Computed values

Compound; Case; Theory; Remark; Ru 3d5/2 XPS peak position on a Fermi-referenced binding-energy scale calibrated with one measured line [eV]; Ru 3d5/2 binding energy shift relative to the substrate peak [eV]
bare Ru(0001); "surface Ru atom (bonded to 9 Ru, and to O of the adsorbate; level with the adsorbate-free surface's top heavy atom; one of 5 alike) beside reacted RuO4 (split into O2Ru (on Ru) and 2 × O (on Ru)), coverage 0.99 per nm²"; PBEsol ΔSCF on r²SCAN+rVV10 geometries; "its lab check passed, but had no case like this; other products may be lower"; 280.00; 0.00